Computed values

* cubic intermetallic LiPd7 (Fm-3m, no. 225), neutral palladium-site vacancy (V(Pd)) (next to 2 Li and 10 Pd), 32-atom host supercell: WC (remark: doubtful) DOS within ~0.4 eV of EF 1.150 states/eV per atom
* trigonal TiMoSSe3 (P3m1, no. 156), neutral selenium antisite on the molybdenum site (Se(Mo)), 24-atom host supercell: GFN1-xTB (tight binding) (remark: doubtful: it relaxed to a cell whose proportions differ from the given one's by over 8%) DOS within ~0.4 eV of EF 0.688 states/eV per atom
* orthorhombic WMoGe2Si2 (Amm2, no. 38): r2SCAN DOS within ~0.4 eV of EF 0.146 states/eV per atom
* hexagonal PtAs (platinum arsenide) (P6_3/mmc, no. 194), (11-20) facet, film 3.9 angstroms in thickness: PBEsol (remark: doubtful) DOS within ~0.4 eV of EF 0.362 states/eV per atom
* trigonal TiMoS3Te (P3m1, no. 156), neutral sulfur-site vacancy (V(S)) (site 2 of 3), 24-atom host supercell: r2SCAN DOS within ~0.4 eV of EF 0.275 states/eV per atom, maximum local spin moment 0.000 μB
* orthorhombic NbSb2O7F (Cmmm, no. 65): LDA (remark: doubtful) DOS within ~0.4 eV of EF 0.079 states/eV per atom
* MoPt2Si3 (Pmc21): PBEsol DOS within ~0.4 eV of EF 0.212 states/eV per atom
* orthorhombic ordered W0.5Mo0.5Ru3 (Amm2, no. 38), neutral ruthenium antisite on the tungsten site (Ru(W)), 32-atom supercell at -4.5% (11-20) epitaxial strain: r2SCAN DOS within ~0.4 eV of EF 0.813 states/eV per atom
* orthorhombic ordered Hf0.5Ti0.5Si2 (F222, no. 22): r2SCAN DOS within ~0.4 eV of EF 0.318 states/eV per atom
* monoclinic Hf2CN (P2/m, no. 10), hydrogen substituting for nitrogen (H(N)) (site 1 of 2), 1 out of 6: SCAN DOS within ~0.4 eV of EF 0.213 states/eV per atom
* hexagonal BaAlGe (barium aluminum germanide) (P-6m2, no. 187), tin substituting for aluminum (Sn(Al)), ε_biaxial = +2.25%, strain plane (0001) in the ordered-cell basis, doping level 1/8: PBE DOS within ~0.4 eV of EF 0.542 states/eV per atom
* trigonal TiSi2TaC4 (P3m1, no. 156), phosphorus substituting for silicon (P(Si)) (site 1 of 2), 25% P doping: PBE DOS within ~0.4 eV of EF 0.361 states/eV per atom
* cubic intermetallic NbMoCo4 (F-43m, no. 216): PW91 DOS within ~0.4 eV of EF 1.668 states/eV per atom
* face-centered cubic platinum, substitutional zinc dopant (Zn(Pt)), 1 out of 27: LDA DOS within ~0.4 eV of EF 1.365 states/eV per atom
* hexagonal niobium phosphide (P6_3/mmc, no. 194), oxygen substituting for phosphorus (O(P)), 25% O doping: LAK DOS within ~0.4 eV of EF 0.423 states/eV per atom
* B2 rhodium aluminide: PBE (remark: doubtful) DOS within ~0.4 eV of EF 0.306 states/eV per atom